Calculated properties

According to LAK, ScNi4As2 [P42/mnm] (r2SCAN-optimized geometry) has an average Fermi velocity of 3.00 ×10⁵ m/s.
According to hybrid DFT (HSE06), shandite-type Ni3In2S2 (r2SCAN-optimized geometry) has an average Fermi velocity of 7.38 ×10⁵ m/s.